{"formula": "ScBi5Ga2O2", "sg": "I4/mmm", "xc": "HSE06 hybrid DFT", "remark": "doubtful: the cell and its end members may not have kept one structure", "mixing energy relative to Sc3GaO and Bi3GaO in the Pm-3m structure [meV atom⁻¹]": -118.6}